Simulation summary

Compound; Symmetry; System; Functional; Remark; Result
β-ZrNiH; Cmcm; r²SCAN geometry, a < c < b setting; r2SCAN with spin–orbit coupling; -; ballistic conductance per area (across the (111) plane) 0.827 ×10¹⁵ S/m²
La2Cu2In; P4/mbm; r2SCAN lattice parameters and atomic positions; DFT-PBEsol; -; "ballistic conductance per area (across the (001) plane) 0.469 ×10¹⁵ S/m²; ballistic conductance per area (across the (100) plane) 0.379 ×10¹⁵ S/m²; ballistic conductance per area (across the (110) plane) 0.368 ×10¹⁵ S/m²; ballistic conductance per area (across the (101) plane) 0.470 ×10¹⁵ S/m²; ballistic conductance per area (across the (111) plane) 0.468 ×10¹⁵ S/m²"
MgCu2; Fd-3m; -; TASK; not checked against measurements; "ballistic conductance per area (across the (001) plane) 0.927 ×10¹⁵ S/m²; ballistic conductance per area (across the (110) plane) 0.971 ×10¹⁵ S/m²; ballistic conductance per area (across the (111) plane) 0.911 ×10¹⁵ S/m²; ballistic conductance per area (mean over all planes) 0.947 ×10¹⁵ S/m²"
Ti8C5; R-3m; r2SCAN structure; DFT-PBEsol; -; "ballistic conductance per area (across the (0001) plane) 0.199 ×10¹⁵ S/m²; ballistic conductance per area (across the (10-10) plane) 0.213 ×10¹⁵ S/m²; ballistic conductance per area (across the (11-20) plane) 0.208 ×10¹⁵ S/m²; ballistic conductance per area (across the (10-11) plane) 0.214 ×10¹⁵ S/m²"